First-principles data

DFT-r2SCAN gives a ScP/SiGe(110) stack an interfacial energy σ of 0.94 J/m^2.
DFT-r2SCAN predicts that TiGa3 on AlGaSb2(110) has an interfacial energy σ of 1.06 J/m^2.